Calculated properties

Ga4Ba3Ge2 [C2/m] by r²SCAN => density of states at the Fermi level 0.39 per eV per atom
In2RuLi [Fm-3m] by r²SCAN => absorption cross section per particle volume (C_abs/V) for a small sphere immersed in water, 400 to 700 nm 26 μm²/μm³, absorption cross section per particle volume (C_abs/V) for a small sphere immersed in water, 700 to 1350 nm 5.9 μm²/μm³